DFT results

* Cs2NaVF6 (C2/m, no. 12): r2SCAN+U formation energy from the elements -3.18 eV/atom
* SrB2S4 (P21/c, no. 14): r2SCAN formation energy from the elements -1.10 eV/atom
* PbCuAsO4 (P-1, no. 2): r2SCAN formation energy from the elements -1.23 eV/atom
* Sr2MgRhO6 (I4/m, no. 87): r2SCAN formation energy from the elements -2.20 eV/atom